First-principles data

Q: What does r2SCAN+rVV10//rev-vdW-DF2 give for the surface reaction C2H4* + O* ⟶ CH2CH* + OH* on the Mo(111) slab (remark: the same calculation in rev-vdW-DF2 missed its lab check)?
A: The activation barrier with respect to the separately adsorbed reactants is 1.19 eV.

Q: What does r2SCAN+rVV10//rev-vdW-DF2 give for the reaction Ru(Cp)* + H* → Ru* + CpH* on Ru(0001) (remark: the same calculation in rev-vdW-DF2 missed its lab check; the saddle is only one stage's, and another may be higher; DFT didn't follow the whole path)?
A: The activation barrier with respect to the separately adsorbed reactants is 1.70 eV.